Calculated properties

Ge(110), with one H on each top Ge atom, after replacing 2.2 H per nm² by Br, reaction H(surface) + HBr(g) → Br(surface) + H2(g), 1.36 nm² cell; RPBE//r2SCAN+rVV10 (remark: r2SCAN+rVV10 missed its lab check on metals); mean reaction energy (from zero up to this coverage) -0.61 eV; mean reaction energy (from 0.7 per nm² up to this coverage) -0.60 eV